First-principles data

We ran DFT-HSE06 on the H_i–V_O complex in cuprite (Cu2O) (most stable geometry for each charge state) (remark: not checked against measurements) and found that its relaxation volume for q = -1, EF at the VBM is -15.4 Å³, its V_rel (q = -1, EF = CBM) is -19.2 Å³, its biaxial strain coefficient of the defect formation energy ((001) plane, tensile positive), lowest value over all orientations, charge state -1, Fermi energy at the valence-band edge is 20 meV/%, its biaxial strain coefficient of the defect formation energy ((001) plane, tensile positive), highest value over all orientations, charge state -1, Fermi energy at the valence-band edge is 58 meV/%, its strain derivative of the defect formation energy for uniaxial stress along [110] (tensile strain positive), charge state -1, EF at the VBM, minimum over defect orientations is 7 meV/% and its upper limit over orientations of the formation energy vs. tensile strain slope, uniaxial stress along [110], charge -1, Fermi energy at the valence band edge is 30 meV/%.
We ran DFT-HSE06 on a vanadium interstitial in zinc-blende Si0.5Ge0.5 (an ordered alloy, charge +2, spin 3/2, about Td symmetry, nucleus: Si with 4 Ge at 2.40 Å, 6.07 Å from the atom with the most spin, mean of 12 alike) and found that its spin-up minus spin-down electron count in the atom's Voronoi cell is 0.003 electrons and its p-orbital spin population in the atom's PAW sphere is 0.001 electrons.
We ran HSE06 on r2SCAN+rVV10 geometries on polar orthorhombic (Pca21) ZrO2 with Nd on 6.25% of the cation sites and compensating vacancies on 1.56% of the O sites ((001) film, in-plane biaxial strain 0%, a single quasi-random Zr30Nd2O63 configuration, best (lowest) unconstrained path found for reversing P in 32 f.u.) (remark: 4f levels left out) and found that its calculated band gap Eg (at the transition state) is 4.97 eV.
We ran PBEsol on r2SCAN geometries on vacancy-assisted Ir migration in NbSi2 (P6_222) (Nb-substitutional, in a pair with V_Nb, rich limits at Δμi = 0 or zero vacancy formation energy, whichever is reached first, without other compounds) (remark: the same calculation in r2SCAN missed its lab check; an upper bound; diffusion in real samples may be far faster) and found that its Ea for diffusion, equilibrium cv, Nb-rich is 8.49 eV and its Ea for diffusion, equilibrium cv, Si-rich is 6.51 eV.
When the H_i–V_P complex in InP (charge +1, spin 1/2, about Cs symmetry, nucleus: In with 4 P at 2.56 to 2.57 Å, 4.26 Å from the atom with the most spin) is calculated with DFT-HSE06 (remark: this charge is never the stable one), the spin-up minus spin-down electron count in the atom's Voronoi cell is 0.015 electrons, the Ns↑ − Ns↓ in the atom's PAW sphere is 0.005 electrons, the p-orbital spin population in the atom's PAW sphere is 0.008 electrons and the d-orbital spin population in the atom's PAW sphere is 0.003 electrons.
When the reaction O-H* + O-Ga(NMe2)2* → (O)2Ga(NMe2)* + HNMe2 (later ligand exchange; following O-H* + Ga(NMe2)3 → O-Ga(NMe2)2* + HNMe2; the grafted Ga is bonded to one O and one OH of the surface) on amorphous SiO2 with 4.1 OH per nm² (1.45 nm² cell) is calculated with HSE06-D3(BJ)//r2SCAN+rVV10 with a ωB97M-V cluster correction (remark: not checked against measurements; one patch of a glass that a learned potential made; the starting surface has a lower form), the energy of reaction including desorption of the gaseous product is 2.29 eV, the reaction energy excluding product desorption is -0.09 eV and the E_des of the gas-phase product is 2.38 eV.
We ran r2SCAN+rVV10//rev-vdW-DF2 on P(CH3)3 adsorbed on Al/Cu-terminated θ-CuAl2 (101) slab (remark: the same calculation in rev-vdW-DF2 missed its lab check) and found that its surface binding energy of the adsorbate, Eb (negative if bound) is -1.46 eV and its E_form (ref. CH4(g), PH3(g), H2(g)) is 0.04 eV.
When a Tc-on-Hf substitution in baddeleyite-type hafnium oxide (charge +2, spin 1/2, about C1 symmetry, nucleus: Hf with 7 O at 2.02 to 2.27 Å, 3.32 Å from the atom with the most spin) is calculated with PBEsol on HSE06 geometries, the spin-up minus spin-down electron count in the atom's Voronoi cell is 0.002 electrons.
When an O atom (bonded to 1 H at 1.00 Å, 1 Ga at 2.02 Å and 2 In at 2.18 to 2.44 Å; bonded to the added H; 3.0 Å into the amorphous In3GaZn2O8 from the interface) at an O vacancy with added 2 H (charge +4; 2.1 Å into the amorphous In3GaZn2O8 from the interface) in a stack of a-HfO2/a-In3GaZn2O8 stack is calculated with PBEsol ΔSCF on HSE06 geometries (remark: atoms' shifts narrowly missed their lab check; one small model of the interface; includes a wider rearrangement of the stack; the passivant doesn't stay bonded at the defect), the core-level shift (CLS) of O 1s from its mean binding energy inside the pristine (defect-free) amorphous In3GaZn2O8 is 2.17 eV, the initial-state O 1s CLS vs. the mean line of the defect-free a-In3GaZn2O8 interior is 1.75 eV and the final-state contribution to the O 1s core-level shift relative to the mean line inside defect-free amorphous In3GaZn2O8 is 0.42 eV.
We ran DFT (LDA) on monoclinic (P21/c) HfO2 with Y on 3.12% of the cation sites and H on 1.56% of the anion sites (stress-free, one quasi-random Hf31YO63H cell) (remark: not checked against measurements) and found that its calculated band gap Eg (counting any defect levels) is 3.99 eV.
We ran HSE06 ΔSCF on r2SCAN geometries on a Zn atom (neighbours O at 1.92, 1.93, 1.97 and 1.99 Å; nearest metal Zn at 2.90 Å; 2.46 Å from the defect) at interstitial H (charge +1; as a hydroxyl; nearest metals Zn at 2.4 Å, Zn at 2.5 Å, Zn at 2.5 Å, Zn at 2.7 Å and In at 3.2 Å) in a-In–Ga–Zn–O with cation ratio In:Ga:Zn = 1:1:4 (remark: not checked against measurements; a learned potential made the glass; without the cell's charged background, about 0.2 eV higher per unit of positive charge) and found that its Zn 2p core-level binding energy shift relative to the Zn average in the defect-free film is 0.13 eV.
We ran DFT-r2SCAN on a Ga atom (bonded to 5 O; 2.96 Å from the defect) at interstitial H (charge +1; as a hydroxyl; nearest metals Zn at 2.3 Å, Ga at 2.4 Å, Zn at 2.8 Å, Ga at 3.0 Å and Ga at 3.1 Å) in amorphous Ga-Zn oxide (Ga:Zn = 2:1) (remark: such values missed their lab check; a learned potential made the glass) and found that its quadrupole interaction constant C_Q of the ⁷¹Ga nucleus is -11.2 MHz and its asymmetry ηQ of the quadrupole coupling tensor is 0.69.